crystal	space group	case	functional	remark	result
TaB2	P6/mmm	Fe migration by the vacancy mechanism, on Ta's site, paired with a vacancy of Ta	r²SCAN	-	Q_Bader(Fe), lowest-energy state 0.58 e; magnetic moment of the iron atom in the minimum-energy configuration 1.90 μ_B; relaxation volume in the lowest-energy state -5.5 Å^3; closest Fe-B contact in the lowest-energy structure 2.09 Å
gas-phase dissociation YCl3(NMe3)⁺ (in loosely held pieces) → YCl2(NMe3) + Cl⁺	-	-	ωB97M-V//ωB97X-D3(BJ)	not checked against measurements	0 K dissociation energy 9.83 eV
4H-SiC(000-1):H (1 ML H on the top C layer) after substitution of 12.2 H nm⁻² by Br	-	removal of one surface atom as SiBr4(g), lateral cell area of 0.98 nm²	rev-vdW-DF2//r2SCAN+rVV10	not checked against measurements; a rebuilt layer, which a real surface needn't reach; an upper bound; on the hexagonally stacked one of this polytype's two terraces	minimum removal energy over the sites sampled, any ligands coming from the surface -0.59 eV
zircon-type hafnium(IV) silicate	-	Se-on-O substitution	r²SCAN	-	Bader charge of the Se atom in charge state +6 2.05 e; Bader charge of the Se atom in charge state +5 1.51 e; Bader charge of the Se atom in charge state +4 0.98 e; Bader charge of the Se atom in charge state +1 -0.68 e; Bader charge of the Se atom in charge state 0 -1.20 e; Bader charge of the Se atom in charge state -2 -1.06 e
one additional Ir atom in an amorphous borosilicate network with four B atoms per 15 Si atoms	-	net charge -1, Fermi energy at midgap, cell average over ground-state sites	PBEsol on r2SCAN geometries	not checked against measurements; the glass is a bond-switching model	incorporation energy with respect to bulk Ir 5.85 eV; incorporation energy relative to an isolated Ir atom -2.53 eV
transition state of the gas-phase protolysis Co(EtCp)2 + HCOOH → Co(EtCp)(HCOO) + EtCpH	-	doublet path; EtCpH: 1-ethylcyclopentadiene	ωB97X-D3(BJ)	-	r(H–C) for the bond being formed 1.44 Å; Mayer bond order of the incipient H···C bond 0.44
GeO2 in non-crystalline form	-	reaction Ge-O + HBr → Ge-Br + H-O of one molecule with one Ge-O bond, lowest identified by screening such bonds	r2SCAN+rVV10	barely checked against measurements; a learned potential made the glass; probably about 0.2 eV too low, to judge by coupled cluster on molecules; the attacked bond doesn't fully break; a higher saddle may lie on the way	E(TS) − E(free molecule) − E(empty glass) -0.11 eV
gas-phase formation of SiCl(NH2)3 and HCl from SiCl2(NH2)2 and NH3 by protonolysis	-	-	PW6B95-D3(BJ)//ωB97X-D3(BJ)	-	ΔrH(298 K) 35.1 kJ mol⁻¹
zinc-blende BP	F-43m	H on P's site, charge +2, H relaxed off the site, no free-carrier scattering	r2SCAN + T-matrix and Boltzmann transport	this method missed its lab check on dopants that give free carriers	threshold defect concentration (10% decrease in lattice thermal conductivity κ_lat, 300 K) 2.2e+18 per cm³; threshold defect concentration (50% decrease in lattice thermal conductivity κ_lat, 300 K) 2.9e+19 per cm³
adsorbate-free AlN(10-10)	-	ordered monolayer of the alcohol C8H18O (R-OH → RO* + H*, R = octyl, H* on a surface anion), molecular coverage 2.59 nm⁻², 2 per periodic cell	rev-vdW-DF2	this kind of calculation missed its lab check; such tilts were far too large	average tail tilt angle from the surface normal 66 degrees
hydroxylated wurtzite ZnO(0001), with 5.6 bridging OH per nm²	-	reaction O-InEt2* + H2O → O-InEt(OH)* + C2H6 (co-reactant's ligand exchange; following O-H* + InEt3 → O-InEt2* + C2H6; the grafted In is bonded to one O and one OH of the surface), 1.08 nm² cell	rev-vdW-DF2//r2SCAN+rVV10	r2SCAN+rVV10 missed its lab check on barriers; a higher saddle may lie on the way; the barrier may be largely the molecule's release from another site; the polar slab has an unscreened field; the saddle covers only a later part of the step	Ea (relative to the adsorbed state) 1.49 eV; apparent barrier referenced to separated reactants 0.18 eV
free-standing (-111) slab of monoclinic (P21/c) Hf0.5Zr0.5O2 with 6 cation layers	-	Hf and Zr in alternate planes, with 2 H2O taken up on each face, doped with 2 La for Hf and 1 O vacancy per 44 Å² cell, dopants in the outermost cation layer at the face with the higher vacuum level before doping	LDA on r2SCAN+rVV10 geometries	not checked against measurements; includes a lasting rearrangement of the host	solution energy E_sol of La from hexagonal La2O3, with release of monoclinic HfO2 -0.273 eV per La
interstitially incorporated C close to where the Al2O3 film meets the 4H-SiC(0001) substrate	-	depth 4.4 Å in a-Al2O3 from interface 2 with the C face (000-1) of 4H-SiC, bonding 1Al+2O (charge +2) and 3Al+1O (charge -2)	HSE	one site in one model; shallow levels aren't counted; includes a wider rearrangement of the stack; the defect moves or rebonds away from this site	favoured charge state with the Fermi energy at the 4H-SiC VBM 2 e; stable charge state at the CBM of 4H-SiC -2 e
gaseous B(NH2)2	-	name: diamidoboron	binary-encounter-Bethe (BEB) theory on G0W0 levels//ωB97X-D3(BJ)	not checked against measurements	position of the maximum in the electron ionisation cross-section 73 eV
the reaction 5 TiI4(g) + 30 SiH2Cl2(g) → Ti5Si3(s) + 20 SiCl3I(g) + 16 H2(g) + 7 SiH4(g)	-	-	optB88-vdW//rev-vdW-DF2	this method missed its lab check, putting depositions too far uphill	ΔE_elec of reaction 4.95 eV; reaction free energy ΔG(T = 200 °C, pi = 1 bar for each gas) 2.17 eV; reaction free energy ΔG(T = 300 °C, pi = 1 bar for each gas) 1.74 eV; reaction free energy ΔG(T = 400 °C, pi = 1 bar for each gas) 1.30 eV
gas-phase dissociative ionization e⁻ + SbCl2(NEtMe) → SbCl2 + NEtMe⁺ (rearranged) + 2 e⁻	-	-	PBE0-D3(BJ)//ωB97X-D3(BJ)	not checked against measurements	thermodynamic energy threshold E_thr at 0 K 7.56 eV
a single Y adatom on Fe(100)	-	-	RPBE	-	energy change when the adatom swaps with a surface atom -0.403 eV
the gas-phase ligand exchange Ga(C2H5)3 + SiH3N(CH3)2 → Ga(N(CH3)2)(C2H5)2 + SiH3CH2CH3	-	-	PBE0-D3(BJ)//ωB97X-D3(BJ)	not checked against measurements	ΔrH(298 K) -19.8 kJ mol⁻¹
P42/nmc tetragonal Hf0.75Zr0.25O2, Ca on 3.12% of cation sites, compensating O vacancies on 1.56% of O sites	-	fully relaxed, single Hf23Zr8CaO63 SQS	LDA	the same calculation in r2SCAN+rVV10 missed its lab check	ΔE relative to the polar Pca2_1 phase 31.2 meV per formula unit
dissociation of adsorbed SiH2Cl2 into adsorbed SiH2Cl and adsorbed Cl on the Si-terminated (011) surface of IrSi (b < a < c setting) precovered with 5.1 F per nm²	-	simulation cell of 1.57 nm² in the surface plane	rev-vdW-DF2	this method missed its lab check on clean surfaces' barriers; any barrier to entering the layer is left out; only an estimate, as no saddle converged	apparent activation barrier, referenced to the gas-phase reactant 0.11 eV
ZrO2(-111) (monoclinic, clean surface)	-	C atom (bonded to 3 H and C; one of 4 alike) of intact adsorbed SiH2(NEt2)2, surface coverage 0.75 nm⁻²	HSE06 ΔSCF on r2SCAN+rVV10 geometries	its lab check passed, but had no case like this	EB(C 1s) (adsorbate-free surface E_vac = 0, calibrated to one experimental line) 289.78 eV
CH3I_ads → CH3_ads + I_ads on silicon-terminated Mo5Si3(110)	-	-	optB88-vdW//rev-vdW-DF2	not checked against measurements	ΔE_rxn (species adsorbed separately) -1.63 eV
am-Ga2O3	-	Ga atom (bonded to 5 O; 2.91 Å from the defect) at interstitial H (charge +1; as a hydroxyl; nearest metals Ga at 2.5 Å, Ga at 2.5 Å, Ga at 2.7 Å, Ga at 2.9 Å and Ga at 3.1 Å)	LAK on r2SCAN geometries	such values missed their lab check; a learned potential made the glass	gallium-71 quadrupolar coupling C_Q -20.9 MHz
amorphous SiO2 with 4.1 OH per nm²	-	reaction O-H* + O-Y(OH)2* → (O)2Y(OH)* + H2O (condensation; following O-H* + YCp3 → O-Y(C5H5)2* + CpH and then O-Y(C5H5)2* + H2O → O-Y(C5H5)(OH)* + CpH and then O-Y(C5H5)(OH)* + H2O → O-Y(OH)2* + CpH; the grafted Y is bonded to two O and one OH of the surface), 1.45 nm² cell	HSE06-D3(BJ)//r2SCAN+rVV10	a surface group had already gained or lost an atom, unlike in the equation; one patch of a glass that a learned potential made; the starting fragment isn't quite the equation's	calculated thin-slab band gap with surface states for the starting surface 6.25 eV; position of the slab's highest filled level on the vacuum scale prior to the reaction step -8.02 eV; lowest unoccupied energy level of the starting slab with respect to vacuum -1.77 eV; calculated thin-slab Eg at the TS including surface states 6.97 eV